With PBEsol ΔSCF on HSE06 geometries, we obtain for a Ga atom (bonded to 3 N at 1.93 to 1.99 Å and 1 O at 1.96 Å; bonded to the added O; 0.8 Å into the GaN from the interface at the Ga face (0001) of GaN) at a Ga dangling bond (backed by three N) with added O (charge -1; 0.2 Å into the GaN from the interface at the Ga face (0001) of GaN) in a stack of GaN with SiO<sub>2</sub> films on its polar faces (remark: atoms' shifts narrowly missed their lab check; one small model of the interface) a Ga 2p core-level shift relative to the mean binding energy inside defect-free GaN of -0.33 eV, an initial-state contribution to the Ga 2p core-level shift relative to the mean line position inside defect-free GaN of -0.54 eV and a Ga 2p core-level shift due to final-state screening, measured from the interior average of the GaN with the defect absent of 0.21 eV.

With LAK ΔSCF on r²SCAN geometries, we obtain for a Ga atom (neighbours O at 1.87, 1.91, 1.91 and 1.95 Å; H at 1.74 Å; nearest metal Ga at 2.76 Å; 1.74 Å from the defect) at an O vacancy with two H 4.2 and 7.2 Å away (charge +2; as one H on metal and a hydroxyl; the missing O was bonded to 3 Ga; the metals nearest to the vacant site are Ga at 1.9 Å, Ga at 2.2 Å, Ga at 2.3 Å, Ga at 3.0 Å and Ga at 3.0 Å) in amorphous InGaO_x (In/Ga = 1/5) (remark: not checked against measurements; a learned potential made the glass; without the cell's charged background, about 0.2 eV higher per unit of positive charge) a gallium 2p core-level binding energy minus its mean value in the film without defects of 0.08 eV.